formula; space group; method; remark; energy of mixing from NbNO and NbNS in the P21/c structure [meV/atom]
Nb4N4S3O; P1, #1; PBEsol; doubtful: the cell and its end members may not have kept one structure; 72.38